First-principles data

InGaZnO4 (IGZO) (P2/m, #10), Al dopant on a Zn site complexed with a Mg dopant on a Zn site, Ga and Zn ordered in rows, charge +1, atom: Mg with 5 O at 1.96 to 2.19 Å, part of the defect by PBEsol ΔSCF on r2SCAN geometries (remark: such values missed their lab check, which had only other elements; the frozen core may make Mg's shifts 10 to 20% too large) → core-level Mg 2p binding-energy shift (relative to Mg on Zn's site at charge 0) 0.38 eV
gaseous Zr(OH)⁻, triplet, anion of: hydroxozirconium by ωB97X-D3(BJ) → harmonic wavenumber (mode 1 of 3 in ascending order) 364 cm-1, harmonic wavenumber (mode 2 of 3 in ascending order) 561 cm-1, harmonic wavenumber (mode 3 of 3 in ascending order) 3879 cm-1
bare TiN(100) slab, reaction C6H6 → C6H5* + H* (by C-H scission, with the H going to the surface's N), 1.16 nm² cell, gas at 10 Pa by transition-state theory on rev-vdW-DF2//r2SCAN+rVV10 (remark: this method missed its lab check on sticking probabilities; its electronic state is in doubt; with estimated vibrations) → log10 of the rate constant of the reaction from the adsorbed state in s⁻¹ (250 °C) -0.2
5-layer stack of WSe2 in AbA BcB CaC AbA BaB stacking, sites lettered from the bottom, anions in capitals by optB86b-vdW (remark: not checked against measurements) → mean electrostatic potential at layer 2's atoms minus layer 1's (from the bottom) -41.1 mV, mean electrostatic potential at layer 3's atoms minus layer 2's (from the bottom) -50.8 mV, mean electrostatic potential at layer 4's atoms minus layer 3's (from the bottom) -50.2 mV, mean electrostatic potential at layer 5's atoms minus layer 4's (from the bottom) -9.8 mV